MgTlInSnS$_4$ (space group I222); r2SCAN (remark: doubtful: the cell and its end members may not have kept one structure); energy of mixing ΔE$_{mix}$ (reference states: MgTl$_2$SnS$_4$ and MgIn$_2$SnS$_4$, both in space group I$\bar{4}$2m): 1.748 meV/atom